Relaxed structures from a DFT study of the gas-phase protolysis W(OH)Cl5 + H2O → W(OH)2Cl4 + HCl

They can include metastable forms and fragments. Learned potentials proposed many of the starting structures.

The reactants' complex (5 Cl, 3 H, 2 O and 1 W atoms, singlet), relaxed in ωB97X-D3(BJ):
11
pbc="F F F"
W -0.384 -0.011 -1.222
Cl -2.445 -0.351 -2.092
Cl -1.022 2.098 -0.534
Cl 0.295 -2.027 -2.042
Cl 0.443 0.998 -3.112
Cl 1.799 0.373 -0.359
O -0.729 -0.648 0.416
H -0.302 -0.567 1.351
O 0.606 -0.304 2.513
H 0.352 0.446 3.069
H 1.388 -0.008 2.012
